Computed values

compound & symmetry & system & experiment & method & remark & result \\
\hline
KBiCl4 & - & sheet & - & RPBE+D3 & doubtful & conduction-band effective mass 0.66 m₀ \\
SnHfPb$_{2}$O$_{6}$ & P4/mmm & under 10 GPa pressure & - & HSE & - & computed direct band gap 3.645 eV \\
BiSb$_{3}$S$_{6}$ & - & atomically thin sheet & - & GGA-PBE & - & reciprocal of the direction-averaged inverse hole effective mass 4.553 m₀ \\
ZnGeN$_{2}$ (zinc germanium nitride) & R3m & uniaxial strain ε = +2% along [0001] & - & GGA-PBEsol & - & a 3.171 Å; cell length c 16.07 Å; density ρ 5.909 g/cm3; avg. NN distance r$_{NN}$ 1.878 Å; d$_{max}$ from N to its first coordination shell 2.120 Å; avg. transverse strain ε$_{T}$ -0.382 % \\
ordered Cu$_{3}$Al$_{0.5}$Ga$_{0.5}$ & Pmm2 & under 10 GPa pressure & - & LDA & - & DOS within ~0.2 eV of E$_{F}$ 0.299 states/eV per atom \\
ordered Hg$_{0.5}$Zn$_{0.5}$Se$_{0.5}$Te$_{0.5}$ & R3m & uniaxial strain ε = +2% along [11$\bar{2}$0] & - & Stillinger-Weber (force field) & - & mean atomic volume 28.4 A^3/atom \\
ordered Ga$_{0.75}$Al$_{0.25}$P$_{0.25}$As$_{0.75}$ & Cm & - & - & GLLB-SC & - & conduction-band effective mass 0.10 m₀ \\
SnMgPAs & R3m & - & - & GGA-PBEsol & doubtful & DOS within ~0.2 eV of E$_{F}$ 0.138 states/eV per atom \\
Ba3SrNb2O9 & P-3m1 & +2.25% shear strain between [1-100] and [11-20] & - & HSE06@PBE & - & computed direct band gap 4.880 eV \\
InSn$_{2}$N & P6$_{3}$/mmc & - & - & LDA & - & DOS within ~0.2 eV of E$_{F}$ 0.348 states/eV per atom \\
In$_{2}$PdLa & Cmmm & - & - & revPBE & - & computed VBM–CBM gap 0.00 eV \\
CoVTe4 & P-6m2 & - & - & rev-vdW-DF2 & - & E$_{f}$ -0.19 eV per atom \\
hexagonal vanadium disilicide & - & uniaxial strain ε = -4.5% along [11$\bar{2}$0] & - & LDA & - & DOS within ~0.2 eV of E$_{F}$ 0.583 states/eV per atom \\
PbGe$_{9}$ & Imm2 & - & - & GGA-PBE & - & computed VBM–CBM gap 0.00 eV \\
Sr4ZrTi3O12 & Pmmm & -0.5% biaxial strain in the (010) plane & - & r²SCAN & - & mean atomic volume 12.5 A^3/atom \\
ordered In$_{0.5}$Ga$_{0.25}$Al$_{0.25}$As & R3m & - & - & rSCAN & - & computed VBM–CBM gap 0.19 eV \\
Pb2ZrTiO6 & Pmm2 & +1% biaxial strain in the (100) plane & - & HSE & - & computed VBM–CBM gap 3.43 eV \\
cubic lithium bismuthide & - & - & band gap = 0.7 eV (thermal gap) & HSE & - & computed VBM–CBM gap 0.82 eV \\
wurtzite magnesium oxide & P6$_{3}$mc & - & - & SevenNet-l3i5 (machine-learned potential) & - & lowest zone-centre optic mode frequency (negative when imaginary) 184.1 1/cm \\
Ni$_{2}$MnCo$_{2}$Fe$_{5}$ & P4/mmm & - & - & GGA-PBE & - & magnetic moment 1.88 μ_B/atom \\
SnTiBa$_{2}$O$_{6}$ & Pmm2 & - & - & HSE & - & computed direct band gap 4.189 eV \\
FeNi2Sn3 & Cmmm & - & - & r²SCAN & - & DOS within ~0.2 eV of E$_{F}$ 0.541 states/eV per atom \\
LaCa$_{2}$GeP & P4mm & - & - & r²SCAN & - & mean atomic volume 33.2 A^3/atom \\
LuYO$_{3}$ & I4/mcm & - & - & r²SCAN & doubtful: it includes the strain energy of another functional's geometry & E$_{f}$ -3.47 eV per atom \\